transition-state theory on r2SCAN+rVV10 predicts that the reaction Si-C + NH3 → Si-NH2 + H-C of one molecule with one Si-C bond in hydrogenated amorphous silicon carbonitride (SiCN:H) with 21% H (modelled as Si46N32C26H28) (at one 1.91 Å bond picked for a low product, with the attacked Si bonded to 2 N and 2 C, and the leaving C to 1 H and 3 Si at angles of 84°, 114° and 122° to the bond) (remark: not checked against measurements; the glass is a bond-switching model; this glass's gap and easiest reactions may be those of defects; no tunnelling or back reaction) has a log10 of the rate constant in s⁻¹ (once the molecule is beside the bond, 400 °C) of 7.8, a log10 of the rate per bond in s⁻¹ (in equilibrium with the gas at 1 bar, 400 °C) of -5.6, a log10 of the rate constant in s⁻¹ (once the molecule is beside the bond, 900 °C) of 10.0 and a log10 of the rate per bond in s⁻¹ (in equilibrium with the gas at 1 bar, 900 °C) of -1.2.
BEEF-vdW + harmonic transition-state theory on rescaled rev-vdW-DF2 geometries and vibrations predicts that N out-diffusion at the Rh(100) surface (1.7 N atoms/nm², from its most stable site up to 2.15 Å deep to that on the surface) has a log10 of the rate constant in s⁻¹ (200 °C) of 11.8, a log10 of the rate constant in s⁻¹ (300 °C) of 12.0 and a log10 of the rate constant in s⁻¹ (400 °C) of 12.2.
transition-state theory on r2SCAN+rVV10 predicts that the reaction Si-H + H2O → Si-OH + H2 of one molecule with one Si-H bond in amorphous SiCN:H with a hydrogen content of 39 at.% (simulation cell Si36N22C28H54) (at one 1.49 Å bond picked for a low transition state, with the attacked Si bonded to 1 H, 2 N and 1 C, and the leaving H to 1 Si) (remark: not checked against measurements; the glass is a bond-switching model; other bonds change too; may be several orders of magnitude too high; rough, as the saddle's unstable mode wasn't resolved; no tunnelling or back reaction) has a log10 of the rate constant in s⁻¹ (once the molecule is beside the bond, 25 °C) of -13.5 and a log10 of the rate per bond in s⁻¹ (in equilibrium with the gas at 1 bar, 25 °C) of -13.5.
transition-state theory on PBE0-D3(BJ) with Lindemann falloff predicts that the gas-phase reaction Mo(CH2CHCH2)4 → Mo(CH2CHCH2)2 + CH2CHCH2CH2CHCH2 (remark: the same calculation in ωB97M-V missed its lab check on main-group rates; the saddle lies below the separated products; a ground state's spin is unsure; the products need a change of spin) has a log10 of the rate constant in s⁻¹ (300 °C, in 100 Pa of N2) of 2.0.